hybrid DFT (HSE06) gives KLi$_{6}$O$_{6}$Rh (#166) a calculated minimum vertical gap between the valence and conduction bands of 1.40 eV.